compound  case  method  remark  energy change on moving the solute from a substitutional site in bulk Cu to the segregation site [eV]
Hf at the fcc Cu Σ17(410)[001] symmetric tilt grain boundary  substituting for Cu 2.7 Å from the boundary plane, one solute atom per 0.79 nm²  r²SCAN  this method missed its lab check  -0.30